Formula, Symmetry, Theory, Remark, Mixing energy relative to CaMg5Cu2 and CaMg5Zn2 in the Immm structure [meV per atom]
orthorhombic CaMg5ZnCu, Imm2, PET-OMat-S (machine-learned potential), doubtful: the cell and its end members may not have kept one structure, -0.028